{"formula": "InGa2Te3", "sg": "C2/m", "xc": "hybrid DFT (HSE06)", "calculated Eg (direct) [eV]": 1.63}